DFT results

CoAgAl2 (space group P4/mmm), lead substituting for aluminum, 1 out of 16 by PBEsol => substitution energy 2.48 eV
MgCdZnO3 (space group P3m1) by PBE => C33 263.7 GPa, C44 51.39 GPa
hexagonal InGaO3, (10-10) facet, 11.4 Å thick by PBEsol => specific surface energy 1.11 J/m^2
potassium zirconate (K2ZrO3) (space group Pnma) by PBEsol => ΔE_f -2.55 eV/atom
Cd2PCl (space group P3m1) by SevenNet-0+D3(BJ) (machine-learned potential) => ΔE_f -0.38 eV/atom
Sc2AlAs3 (space group Immm), (001) surface, 17.2 Å film by LDA (remark: doubtful: it includes the strain energy of another functional's geometry) => specific surface energy 1.41 J/m^2
Li2TaNbO6 (space group R3) by LDA => calculated band gap 3.52 eV
Sc2In2AlN5 (space group C2/m) by r2SCAN => ΔE_f -1.06 eV/atom
InAlPSb (space group P3m1), (11-20) facet, 8.6 Å thick by PBE => specific surface energy 0.44 J/m^2
AlGaO3 (space group R3c), (11-20) facet, 7.3 Å thick by LDA => E_vac − E_CBM 4.98 eV
Mg4SeTe3 (space group P3m1), neutral Mg vacancy (site 3 of 4), under -1% of biaxial strain in the (0001) plane (on the ordered crystal's own axes), 32-atom cell, from the pure elements by r2SCAN (remark: doubtful: it includes the strain energy of another functional's geometry) => ΔE_f 5.02 eV
FePd (space group R-3m), (11-20) surface, 8.2 Å film by PBE => mean nearest-neighbor separation 2.560 angstrom, distance between the top and bottom atomic planes of the slab 6.835 angstrom, minimum atomic pair distance r_min 2.434 angstrom
delta′-niobium nitride, neutral nitrogen interstitial, 36-site supercell, μ_Nb at the Nb-rich limit by PBEsol => ΔE_f 6.77 eV
In3P2As (space group P3m1), (11-20) facet, 6.3 Å thick by PBE => calculated band gap 0.51 eV
α-GaPO4 (space group P3121) by PBEsol (remark: doubtful) => harmonic mean of the directional hole effective masses 7.654 m_e
NbGeCSi (space group P3m1), (11-20) surface, 3.7 Å film by PW91 => vacuum work function 3.51 eV